YSc4Sb5 (space group Immm)
functional: r2SCAN+rVV10
reflectivity at 450 nm: 43 %
reflectivity at 550 nm: 43 %
reflectivity at 633 nm: 44 %
reflectivity at 650 nm: 44 %

SrPd2AsP (space group I4/mmm)
functional: DFT-r2SCAN
palladium 4d occupation number per atom: 9.3
centre of gravity of the occupied Pd 4d states with respect to the Fermi energy: -3.38 eV
arsenic 4s occupation number per atom: 1.7
centre of gravity of the occupied As 4s states with respect to the Fermi energy: -11.30 eV
arsenic 4p occupation number per atom: 3.9
centre of gravity of the occupied As 4p states with respect to the Fermi energy: -3.39 eV

K2CaMnCl6 (space group No. 148)
functional: r2SCAN+U+rVV10 shifted to the HSE06 gap
ordinary refractive index at 589 nm: 1.70
refractive index at 589 nm for light polarized along c: 1.68

Li2TeO3 (space group No. 15)
functional: GW (G0W0 from r2SCAN)
calculated min. direct gap: 6.23 eV
Z factor at the valence band edge: 0.78
QP weight at the CBM: 0.82
calculated E_gap with SO coupling: 6.00 eV
calculated SOC-corrected minimum direct gap: 6.22 eV

C10H11N3O3 (space group No. 2)
functional: r2SCAN+rVV10
E_hull: 336 meV/atom
energy of cohesion: 4.79 eV/atom
ρ_calc: 1.52 g/cm^3

NH4Ti(C2O4)2·2H2O (space group P6422)
functional: DFT-HSE06
max. abs. magnetic moment per Ti atom (within atomic spheres): 0.73 μB

WPt2Cu (space group No. 123)
functional: DFT-r2SCAN
average interband dielectric loss factor ε″ over the 800–2500 nm band: 43

LaAgAs2 (space group No. 57)
functional: DFT-r2SCAN
average Bader volume of La: 21.9 Å3
average Bader volume of Ag: 18.5 Å3
average Bader volume of As: 25.8 Å3